Calculated properties

Q: What does r2SCAN meta-GGA give for HfZrTi2Si8 [Amm2] (+1% biaxial strain in the (001) plane)?
A: The density of states within about 0.4 eV of the Fermi level is 0.253 states/eV per atom, the energy relative to the unstrained cell is 2.977 meV/atom and the mean in-plane stress, positive in tension is 3.122 GPa.

Q: What does DFT (PBEsol) give for HfV4C3 [P63/mmc]?
A: The density of states within about 0.4 eV of the Fermi level is 0.689 states/eV per atom.

Q: What does rev-vdW-DF2 give for Ti2Nb3ZrN6 [P3m1]?
A: The density of states within about 0.4 eV of the Fermi level is 0.415 states/eV per atom.

Task: estimate the DFT (PBE) result for Ru11Mo [Pmm2] (+3% uniaxial strain along [100]).
Answer: density of states within about 0.4 eV of the Fermi level 0.881 states/eV per atom, energy relative to the unstrained cell 15.74 meV/atom and uniaxial stress, positive in tension 11.80 GPa

Task: estimate the rev-vdW-DF2 result for W3VS5Se3 [P3m1].
Answer: density of states within about 0.4 eV of the Fermi level 0.206 states/eV per atom, spin polarisation near the Fermi level -10.64 % and largest spin moment on one atom 0.710 μB

Task: estimate the DFT (PBE) result for TiMo2Ni9 [R3m] (-0.5% uniaxial strain along [0001]).
Answer: density of states within about 0.4 eV of the Fermi level 0.887 states/eV per atom

Q: What does DFT (PBEsol) give for LaIr3 [R-3m]?
A: The density of states within about 0.4 eV of the Fermi level is 0.894 states/eV per atom.

Q: What does DFT (PBE) give for V2NbMoO8 [Cmmm]?
A: The density of states within about 0.4 eV of the Fermi level is 0.503 states/eV per atom, the spin polarisation near the Fermi level is 58.14 % and the largest spin moment on one atom is 1.408 μB.

Task: estimate the DFT (PBE) result for Ti8CN3 [C222].
Answer: density of states within about 0.4 eV of the Fermi level 0.510 states/eV per atom

Q: What does rev-vdW-DF2 give for WSn3S7Se [P3m1]?
A: The density of states within about 0.4 eV of the Fermi level is 0.210 states/eV per atom.

Task: estimate the DFT-LDA result for BaHfNi4Al6 [P6/mmm] (+2.4% biaxial strain in the (0001) plane).
Answer: density of states within about 0.4 eV of the Fermi level 0.638 states/eV per atom

Q: What does DFT-LDA give for MoReS4 [C2/m] (+2% uniaxial strain along [001])?
A: The density of states within about 0.4 eV of the Fermi level is 0.422 states/eV per atom.

Q: What does DFT (PBE) give for VO2 [I4/m]?
A: The density of states within about 0.4 eV of the Fermi level is 0.472 states/eV per atom, the spin polarisation near the Fermi level is 96.66 %, the largest spin moment on one atom is 1.032 μB and the energy relative to the Pnma structure is 20.73 meV/atom.

Q: What does r2SCAN+rVV10 give for HfNbO4 [Pmmn] (remark: doubtful: the average over energy may be far from the value at the Fermi level itself, and can even change the other way)?
A: The density of states within about 0.4 eV of the Fermi level is 0.511 states/eV per atom.

Task: estimate the DFT (PBE) result for HfTi2Nb3N6 [C2/m] (-2% uniaxial strain along [001]).
Answer: density of states within about 0.4 eV of the Fermi level 0.414 states/eV per atom

Task: estimate the DFT (PBEsol) result for PbSi7C4Ge4 [P3m1] (at 2.5 GPa).
Answer: density of states within about 0.4 eV of the Fermi level 0.273 states/eV per atom

Q: What does DFT (PBE) give for ordered Ta0.75Nb0.25N [C2/m]?
A: The density of states within about 0.4 eV of the Fermi level is 0.165 states/eV per atom.

Task: estimate the DFT (PBE) result for Li3V3S5Se [Cm] (+0.75% biaxial strain in the (001) plane).
Answer: density of states within about 0.4 eV of the Fermi level 0.496 states/eV per atom

Task: estimate the r2SCAN+rVV10 result for ordered WSe0.5Te1.5 [Pm].
Answer: density of states within about 0.4 eV of the Fermi level 0.217 states/eV per atom

Q: What does AM05 give for W2Mn3Si [P63/mmc] (no spin)?
A: The density of states within about 0.4 eV of the Fermi level is 1.542 states/eV per atom and the energy relative to the ferromagnetic start is 61.17 meV per Mn atom.

Task: estimate the WC result for HfTi3N2 [Pmn21].
Answer: density of states within about 0.4 eV of the Fermi level 0.515 states/eV per atom

Experimentally, FeCr2Se4 (monoclinic, C2/m) has an ordered moment of 3.4 μB (for Fe, neutron diffraction).
Task: estimate the DFT (PBEsol) result for FeCr2Se4 [Fd-3m].
Answer: density of states within about 0.4 eV of the Fermi level 0.550 states/eV per atom, spin polarisation near the Fermi level 79.23 % and largest spin moment on one atom 2.845 μB

Task: estimate the DFT-LDA result for W2Mo2SeTe7 [Pm].
Answer: density of states within about 0.4 eV of the Fermi level 0.310 states/eV per atom

Task: estimate the DFT-LDA result for NbV2WSi8 [Pmmm].
Answer: density of states within about 0.4 eV of the Fermi level 0.343 states/eV per atom

Task: estimate the r2SCAN meta-GGA result for HfVAlC [P-3m1] (P-3m1 order with 0% unlike pairs).
Answer: density of states within about 0.4 eV of the Fermi level 0.467 states/eV per atom

Q: What does r2SCAN meta-GGA give for BaCo2AsPO8 [R3] (remark: doubtful: the run may have ended in a false, metastable or unconverged electronic or spin state)?
A: The density of states within about 0.4 eV of the Fermi level is 0.275 states/eV per atom, the spin polarisation near the Fermi level is -100 % and the largest spin moment on one atom is 2.709 μB.

Q: What does DFT-LDA give for MoTe2 [P21/m]?
A: The density of states within about 0.4 eV of the Fermi level is 0.373 states/eV per atom.

Task: estimate the DFT (PBE) result for Fe3SSe2 [P-6m2] (-2.4% uniaxial strain along [1-100]).
Answer: density of states within about 0.4 eV of the Fermi level 1.065 states/eV per atom, spin polarisation near the Fermi level -35.35 %, largest spin moment on one atom 2.770 μB, energy relative to the unstrained cell 1.100 meV/atom and uniaxial stress, positive in tension -1.337 GPa

Q: What does DFT-LDA give for CuB2I8 [P-3m1]?
A: The density of states within about 0.4 eV of the Fermi level is 0.448 states/eV per atom.

Q: What does DFT (PBE) give for HfTi6C7 [R-3m] (-4.5% biaxial strain in the (0001) plane)?
A: The density of states within about 0.4 eV of the Fermi level is 0.161 states/eV per atom, the energy relative to the unstrained cell is 77.77 meV/atom and the mean in-plane stress, positive in tension is -27.79 GPa.

Q: What does rVV10 give for Ga2B4N5As [Cm] (remark: doubtful)?
A: The density of states within about 0.4 eV of the Fermi level is 0.115 states/eV per atom.

Q: What does rev-vdW-DF2 give for FeCl2 [C2/m] (+1.5% uniaxial strain along [010], other dimensions held) (remark: not the ground state; doubtful)?
A: The density of states within about 0.4 eV of the Fermi level is 0.947 states/eV per atom.